Calculated properties

| Compound | Symmetry | Method | Remark | net spin moment [μ_B/atom] |
|---|---|---|---|---|
| Nb5S6F6 | C2/c | r²SCAN+rVV10 | the magnetic order is undecided | 0.1 |
| BeZnMgTe3 | Cc | HSEsol | - | 0.0 |
| Pd7Sc | Fm-3m | r2SCAN meta-GGA | - | 0.0 |
| W3Ni3C | Fd-3m | r2SCAN meta-GGA | - | 0.0 |